First-principles data

compound; system; theory; Ea of the reverse step, with the products adsorbed apart as the reference [eV]
Langmuir–Hinshelwood step N2H4* + F* → NH2NH* + HF* on the (321) surface of Mo precovered with 10.8 F per nm²; periodic surface cell of 1.11 square nanometres; RPBE//rev-vdW-DF2; 0.75